Simulation summary

compound & symmetry & functional & effective mass of electrons [m_0] \\
\hline
Rb$_{2}$NaCo(CN)$_{6}$ & #14 & r2SCAN & 30.00 \\
Sr$_{4}$SeS$_{3}$ & #123 & r2SCAN+rVV10 & 0.41 \\
Sr2PtCl8 & C2/m, No. 12 & r2SCAN+rVV10 & 0.81 \\
BiTeSe & #12 & r2SCAN+rVV10 & 0.14 \\
ScVCo$_{2}$Sb$_{2}$ & #31 & r2SCAN & 1.90 \\
Rb3Ta(O2)4 & I-42m & r2SCAN & 1.50 \\
K$_{2}$Mg$_{2}$O$_{3}$ & #14 & r2SCAN & 0.41 \\
NiSnF$_{6}$·6H$_{2}$O & #148 & r2SCAN+U+rVV10 & 0.73 \\
K$_{2}$AgH$_{3}$ & #64 & r2SCAN & 1.00 \\
V$_{4}$O$_{9}$ & #12 & r2SCAN+U & 5.80 \\
C$_{4}$H$_{6}$Ag$_{2}$Mo$_{4}$N$_{6}$O$_{13}$ & #2 & r2SCAN+rVV10 & 31.00 \\
FrKH4 & P1 & r2SCAN & 1.20 \\
Cs2Li2TiO4 & P-1 & r2SCAN & 0.71 \\
KGaBiH & #156 & r2SCAN+rVV10 & 0.03 \\
MnSn$_{2}$F$_{6}$ & #15 & r2SCAN+U & 0.85 \\
Ho5YN6 & C2/m & r2SCAN & 0.20 \\
BaY(PO$_{4}$)$_{2}$ & #12 & r2SCAN & 1.80 \\
Mg$_{2}$Zn$_{3}$SeS$_{4}$ & #119 & r2SCAN & 0.23 \\
C$_{8}$H$_{16}$Au$_{2}$N$_{8}$Zn & #12 & r2SCAN+rVV10 & 0.46 \\
SrUP$_{2}$S$_{8}$ & #135 & r2SCAN+rVV10 & 25.00 \\
SrCaMgBr$_{6}$ & #163 & r2SCAN+rVV10 & 0.35 \\
Tl$_{6}$CdCl$_{8}$ & #225 & r2SCAN+rVV10 & 0.34 \\
RbSm$_{2}$CuS$_{4}$ & #63 & r2SCAN & 0.64 \\
PbHg$_{4}$F$_{10}$ & #87 & r2SCAN & 1.40 \\
Tl$_{6}$TeS$_{2}$ & #157 & r2SCAN+rVV10 & 0.66 \\
Ag$_{2}$BiAlSe$_{4}$ & #31 & r2SCAN+rVV10 & 0.48 \\
Ca$_{5}$Ge$_{3}$O$_{11}$ & #2 & r2SCAN & 0.49 \\
MoTeO$_{6}$ & #148 & r2SCAN & 0.78 \\
SrLaCuTe$_{3}$ & #63 & r2SCAN+rVV10 & 0.64 \\
Li3AgSe2 & Ibam & r2SCAN & 0.43 \\
LaGdO$_{2}$Te & #107 & r2SCAN & 3.30 \\
MnAuBr6 & C2/m & r2SCAN+U+rVV10 & 1.90 \\